Formula  Space group  System  Functional  Surface formation energy [J m⁻²]
ZnSc8Hf6N15  C2/m  (133) surface  DFT-PBEsol  1.49